According to DFT-LDA, Mn2SrBa2O8 in R-3m, #166 has a magnetic moment per atom of 0.31 μ_B/atom.
As measured, BaO (Fm-3m) has a formation enthalpy of -2.868 eV/atom. According to DFT-LDA, BaO in P63mc has a ΔH_f of -2.81 eV atom⁻¹.